crystal & space group & case & theory & remark & result \\
\hline
amorphous In-Ga-Zn oxide (In:Ga:Zn = 4:1:1) & - & In atom (bonded to 5 O at 2.01 to 2.24 Å), defect-free, quenched sample 3 & LAK on r²SCAN geometries & such values missed their lab check, which had only other elements; a learned potential made the glass & ¹¹⁵In C_Q -384 MHz \\
HfPdSi & Pnma & r2SCAN structure, axes b < a < c & r²SCAN+SOC + Boltzmann transport with a constant mean free path & the same calculation in r2SCAN missed its lab check; its Fermi surface is small, so slight doping could change this greatly; the mean Hall coefficient's sign depends on the scattering that is assumed & low-field Hall coefficient R$_0$ for H ∥ a at T = 295 K -105 ×10⁻¹⁰ m³/C; low-field Hall coefficient R$_0$ for H ∥ b at T = 295 K 96.4 ×10⁻¹⁰ m³/C; normal Hall coefficient at 295 K in a weak magnetic field parallel to c (negative for n-type conduction) 56.1 ×10⁻¹⁰ m³/C; orientation-averaged normal Hall coefficient at 295 K (low field, negative for n-type conduction) 15.8 ×10⁻¹⁰ m³/C \\
O-transfer step from adsorbed HCHO to the Mo(111) surface, HCHO* → CH$_2$* + O* & - & - & RPBE//rev-vdW-DF2 & - & reaction barrier measured from the adsorbed reactant 0.59 eV; energy of the activated complex relative to the reactant in the gas phase -0.90 eV \\
a 4-atom Au cluster on α-cristobalite SiO2(101) with 4.9 single silanols per nm² & - & lowest form found, unreacted with the surface & PBEsol & the same calculation in r2SCAN+rVV10 missed its lab check; may include a change of the surface itself & average adatom–adatom binding energy per atom of the cluster, isolated-adatom reference (positive = attractive) 1.68 eV; dissociation energy for loss of one atom as an isolated adatom 2.69 eV; energy per atom above the bulk-metal reference 1.60 eV; E$_b$/n relative to isolated gas-phase atoms (positive = bound) 2.13 eV; energy required to break up into separate 2- and 2-atom clusters on the surface 0.85 eV \\
the gas-phase dissociation pyrazine⁻ → C4H3N2 (SMILES [c]1cnccn1) + H⁻ & - & - & ωB97M-V//ωB97X-D3(BJ) & not checked against measurements; more diffuse functions might bind the anion more; the ion is at best metastable & ΔE of dissociation at 0 K 3.83 eV \\
β-Si$_3$N$_4$(0001) with surface densities of 6.0 nm⁻² for NH$_2$ and 6.0 nm⁻² for NH & - & band of the bend of NH bonded to two Si (the higher in wavenumber of 2 such; one mode per cell) at the reacting site before the step N-H* + Hf(NMe2)4 → N-Hf(NMe2)3* + HNMe2, slab model with a cell area of 1.5 nm² & rev-vdW-DF2 & not checked against measurements & IR intensity per cell from the dynamic dipole normal to the surface 13 km/mol \\
Ru_Mo in free-standing monolayer 2H-MoS$_2$ & - & - & rev-vdW-DF2 & - & lowest-energy charge state for a mid-gap Fermi level 0.00 e \\
Ti adatom on FeB-structured TiSi(001) with mixed Si–Ti termination & - & most stable termination, unreconstructed & RPBE & the same calculation in r2SCAN missed its lab check on pure metals' adatoms; its lowest form is Ti on Si's site plus Si adatom; a lower path may exist; uses lower magnetic states in which it wasn't relaxed; this ideal face wouldn't be stable in equilibrium & migration barrier across [010] 2.27 eV; sum of formation and migration energies for diffusion across [010], stoichiometric composition at 300 °C 3.71 eV; E$_m$ across [010] (from the lowest metastable state on the path) 2.01 eV \\
single gas-phase pair of neutral Cu and Ta atoms & - & lowest state found, referenced to the free atoms & scalar-relativistic Hartree-Fock & not checked against measurements & two-body interaction energy at 0.35 Å separation 7516.1 eV; two-body interaction energy at 0.4 Å separation 5050.7 eV; two-body interaction energy at 0.45 Å separation 3519.4 eV; two-body interaction energy at 0.5 Å separation 2520.4 eV; two-body interaction energy at 0.6 Å separation 1348.3 eV; two-body interaction energy at 0.7 Å separation 728.2 eV \\
gas-phase reaction Mo(cyclo[CH2CHCHCHCHCHCH])(CO)2 + SiH(OSiH3)3 → MoH(cyclo[CH2CHCHCHCHCHCH])(Si(OSiH3)3)(CO)2 & - & second reactant: a molecular model of a hydride; surface modeled: silica & r²SCAN-D4//ωB97X-D3(BJ) & not checked against measurements; the bond is only partly broken in the product & enthalpy of reaction at 298 K -122.8 kJ mol⁻¹ \\
hexagonal lanthanum oxide & No. 164 & carbon on the lanthanum site, charge state +1, at the O site coordinated by 4 La at 2.37–2.45 Å & r2SCAN & such values missed their lab check & O 1s binding energy shift relative to defect-free bulk in the initial-state approximation (single atom 1.3 Å from the defect centre) -0.14 eV; initial-state O 1s BE shift vs. the perfect crystal (avg. of 3 atoms, 2.0 Å from defect center) 1.54 eV; initial-state O 1s BE shift vs. the perfect crystal (avg. of 3 atoms, 3.6 Å from defect center) -0.02 eV; O 1s binding energy shift relative to defect-free bulk in the initial-state approximation (single atom 3.8 Å from the defect centre) 0.16 eV; initial-state O 1s BE shift vs. the perfect crystal (avg. of 3 atoms, 4.7 Å from defect center) -0.17 eV; initial-state O 1s BE shift vs. the perfect crystal (avg. of 2 atoms, 5.6 Å from defect center) 0.26 eV \\
a-InGaZnO$_4$ (low density, 4.75 g/cc) & - & Ga atom (neighbours O at 1.79, 1.83 and 1.88 Å; H at 1.57 Å; nearest metal Ga at 3.00 Å; 1.57 Å from the defect) at interstitial H (charge -1; as H on metal; nearest metals Ga at 1.6 Å, In at 2.3 Å, Zn at 2.7 Å, Ga at 3.0 Å and Ga at 3.0 Å) & HSE06 on r²SCAN geometries & such values missed their lab check; a learned potential made the glass; usually not the lowest form at this charge; includes a lasting rearrangement of the glass & C_Q(⁷¹Ga) 22.4 MHz; η$_Q$ 0.81 \\
SiOₓ glass (x = 1.5, simulated as Si$_{44}$O$_{66}$) & - & reaction Si-O + H2O → Si-OH + H-O of one molecule with one Si-O bond, at one 1.63 Å bond picked for a low product, with the attacked Si bonded to 4 O, and the leaving O to 2 Si at an angle of 153° to the bond, at the transition state & r²SCAN+rVV10 & the glass is a bond-switching model & imaginary-mode wavenumber with the rest of the host held rigid 735 cm-1; leaving-group distance d(Si–O_lg) at the attacked Si 2.01 angstrom; distance of the molecule's oxygen atom from the attacked silicon atom 1.79 angstrom; d(O_molecule–H_transferred) 1.12 angstrom; d(O_leaving–H_transferred) 1.32 angstrom \\
Cu solute atom in the Σ7 (321)/[$\bar{1}$11] symmetric tilt GB in face-centred cubic Al & - & substituted for the most compressed Al atom, one solute atom per 1.19 nm² of grain boundary & r2SCAN & this method missed its lab check & segregation energy ΔE$_{seg}$ from a bulk Al substitutional site (negative if bound) 0.03 eV \\
layered hexagonal (held flat) Al0.67Sc0.33N with P on 8.33% of the anion sites & - & cell and ions relaxed to zero stress, single Al$_{32}$Sc$_{16}$P$_4$N$_{44}$ SQS cell & LDA & not checked against measurements & ΔE relative to wurtzite 140.0 meV per formula unit \\
hydroxylated α-Al2O3(0001), with 15.3 bridging OH per nm² & - & ordered monolayer of the aminosilane C8H21NSi (O-H* + R-SiMe2(NMe2) → O-SiMe2R* + HNMe2, R = butyl) & optB88-vdW on rev-vdW-DF2 geometries & this kind of calculation missed its lab check & packing density with the lowest energy per molecule among 2.04, 2.56 and 3.41 2.56 molecules/nm² \\
3C-SiC & F-43m & Pd on C's site, charge +2, no free-carrier scattering, 1e20 defects/cm³ & PBEsol (partly with r²SCAN force constants) + T-matrix and Boltzmann transport & the same calculation in r2SCAN missed its lab check on dopants that give free carriers; the defect's scattering is probably a little low; from a small supercell, whose images affect the defect strongly & average inverse phonon lifetime due to defects at 2 THz 15 ns⁻¹; average inverse phonon lifetime due to defects at 3 THz 29 ns⁻¹; average inverse phonon lifetime due to defects at 4 THz 14 ns⁻¹; average inverse phonon lifetime due to defects at 6 THz 36 ns⁻¹; average inverse phonon lifetime due to defects at 8 THz 110 ns⁻¹; average inverse phonon lifetime due to defects at 12 THz 130 ns⁻¹ \\
clean TiN(100) surface & - & C atom (in C2H6N; bonded to 3 H and N; one of 2 alike) of the adsorbed product of the step HfCp(NMe2)3 → Hf(C5H5)(NMe2)2* + NMe2*, areal coverage of 0.86 per square nanometer & RPBE ΔSCF on r²SCAN+rVV10 geometries & not checked against measurements; the program warned about the relaxation's electronic state; the product may have lower forms; the hole is probably overscreened in this small cell & E$_B$(C 1s) + Φ(adsorbate-free surface) − E$_B$(C 1s, C bonded to 3 H and N in gas-phase HfCp(NMe2)3) -1.92 eV \\
*Ti(N(CH$_3$)$_2$)2Cl$_2$ + *AlH$_3$ → *Ti(N(CH$_3$)$_2$)2Cl + *AlH$_3$Cl on γ-TiAl(110) (Al-terminated) & - & - & RPBE//rev-vdW-DF2 & further bonds break past the saddle & activation energy relative to the separately adsorbed reactants 0.95 eV \\
indium-doped wurtzite AlN (16.7% of cation sites) with dopants filling consecutive basal planes in turn & - & Al$_{40}$In$_8$N$_{48}$ cell relaxed to zero stress, P reversal in 48 f.u., lowest-energy path obtained with no constraints imposed & HSE06 on r²SCAN+rVV10 geometries & not checked against measurements & energy barrier for polarization reversal 94.4 meV per formula unit \\
the aqueous cleavage of the Si-H bond of SiH(GeH3)2-H (a cluster model of SiGe) by water & - & 3 further explicit waters, in pure water, direct path with no adduct & ωB97M-V/SMD//B3LYP-D4 & this method missed its lab check & electronic part (gas phase) of the Gibbs activation barrier at 25 °C 126.2 kJ mol⁻¹; continuum solvation contribution to the Gibbs energy of activation at 25 °C -34.5 kJ mol⁻¹; vibrational zero-point term in the activation Gibbs energy at T = 25 °C -5.4 kJ mol⁻¹; finite-temperature enthalpy correction to the Gibbs free energy barrier (without ZPVE) at 25 °C -3.0 kJ mol⁻¹; −TΔS‡ at 25 °C 49.5 kJ mol⁻¹ \\
amorphous oxide of In and Zn in the atomic ratio 5:1 & - & O atom (bonded to 4 In at 2.12 to 2.29 Å), quenched structure 1, no defects & HSE06 on r²SCAN geometries & such values missed their lab check; a learned potential made the glass & ¹⁷O QCC (C_Q) 2.29 MHz \\
vacant Si site near the interface between a pseudomorphic Si$_{0.75}$Ge$_{0.25}$ layer and its Si(001) substrate & - & 4.8 Å into the Si$_{0.75}$Ge$_{0.25}$ from interface 1, site bonded to 4 Si & r2SCAN & one site in one model; a nearby site is lower; a lower state of another sort isn't counted; includes a wider rearrangement of the stack; the same calculation in HSE06 missed its lab check & U_eff (q = -1) 0.23 eV \\
Si–Ge bond cleavage in SiH$_2$(OH)-GeH$_3$ (a cluster model of SiGe) by HF in aqueous solution & - & associative attack at 1 molar etchant, with 3 more water molecules included explicitly & ωB97M-V/SMD//B3LYP-D4 & this method missed its lab check; ωB97M-V's barriers for Ge and SiGe are far above those from measured etch rates & Gibbs free energy barrier at 25 °C (largest rise from the reactants or any preceding minimum) 59.9 kJ mol⁻¹; common logarithm of the transition-state theory (TST) rate per bond per second in 1 molar etchant at 25 °C 2.3; log_10 of the second-order transition-state theory rate constant per bond in M⁻¹ s⁻¹ (25 °C, dilute limit) 2.3 \\
Mg-doped monoclinic HfO$_2$ (P21/c) with Mg on 3.12% of cation sites and charge-compensating vacancies on 1.56% of O sites & - & cell and ions relaxed to zero stress, single Hf$_{31}$MgO$_{63}$ SQS cell & r²SCAN+rVV10 & - & monoclinic β angle 99.4 °; cell volume per cation 34.22 Å3 \\
Cl⁻ formation from gas-phase CCl by electron attachment with loss of atomic C & - & - & ωB97M-V//ωB97X-D3(BJ) & not checked against measurements & thermochemical threshold at 0 K 0.60 eV \\
o-Hf$_{0.5}$Zr$_{0.5}$O$_2$(100) on a-SiO$_2$ & - & Hf atom (bonded to 6 O at 2.04 to 2.22 Å; 2.2 Å from the defect's centre; 1.5 Å into the orthorhombic Hf0.5Zr0.5O2 from the interface) at an O vacancy (charge +2; 0.4 Å into the orthorhombic Hf0.5Zr0.5O2 from the interface) in a stack & r²SCAN ΔSCF on HSE06 geometries & atoms' shifts narrowly missed their lab check; one small model of the interface; the alloy is an ordered stand-in; atoms move off their sites; the frozen core made Hf's shifts 21% too large in test molecules & defect-induced shift in the Hf 4f binding energy of the same atom 0.94 eV \\
m-HfO$_2$($\bar{1}$11) surface without adsorbates & - & band of the symmetric Si-C stretch of CH3 bonded to Si (one mode per cell) at the reacting site after the step SiMe3(NMe2) → SiMe3* + NMe2*, slab model with a cell area of 1.3 nm² & r²SCAN+rVV10 & the product may have lower forms & d$_{avg}$ of the bonds involved in the stretching mode 1.866 angstrom; k$_∥$ (Cartesian, interatomic, along the bond) 14.8 eV/Å² \\
gaseous CH2C≡CH⁺ & - & singlet, cation of: propargyl radical & ωB97X-D3(BJ) & - & total Hirshfeld charge of the CH$_2$ moiety 0.56 e; net Hirshfeld charge on the carbon atom carrying no hydrogen atoms 0.04 e; total Hirshfeld charge of the CH moiety 0.40 e \\
gas-phase dissociative electron attachment e⁻ + ZnMe(NiPr2) → Zn(NiPr2)⁻ + CH3 & - & - & ωB97M-V//ωB97X-D3(BJ) & not checked against measurements & thermochemical threshold at 0 K 1.99 eV \\
reaction Ru(chd)* + O* → Ru(cyclo[CH2CHCHCHCHCH])* + OH* on Ru(10-11) & - & chd: 1,3-cyclohexadiene & RPBE//rev-vdW-DF2 & - & activation energy relative to the separately adsorbed reactants 1.01 eV \\
transition state of the gas-phase reaction Hf(CH3O)3Cp + SiH3NHSiH3 → Hf(N(SiH3)2)(CH3O)2Cp + CH3OH & - & singlet path; second reactant: a molecular model of an imide bridge; surface modeled: silicon nitride & ωB97X-D3(BJ) & - & interatomic distance R(H-O) of the incipient bond 1.22 angstrom; BO_Mayer(H–O) of the forming bond 0.47 \\